DFT results

* HfZr2S3Se3, sheet: GGA-PBEsol electron affinity 5.2 eV
* LaH2Cl (space group R-3m), sheet, 2 layers: r²SCAN+D3(BJ) electron affinity 3.8 eV
* lithium vanadium selenide LiVSe2 (space group R3m), (11-20) surface plane, 10.1 Å film: LDA electron affinity 4.5 eV
* GaSF, Cd_{Ga} defect in a sheet, 1 in 12: HISS electron affinity 8.8 eV
* calcium magnesium oxide Ca2MgO3 (space group P-3m1), (11-20) surface plane, 6.5 Å film: LDA electron affinity 1.3 eV
* Ag2S3 (space group Fdd2), (100) surface, 12.0 Å film: HSE06 electron affinity 4.1 eV
* InSbO3 (space group R-3), sheet, 2 layers: r²SCAN+D3(BJ) electron affinity 2.2 eV
* strontium fluorotitanate(110) surface (space group Fm-3m), 9.1 Å film: optB88-vdW electron affinity 5.0 eV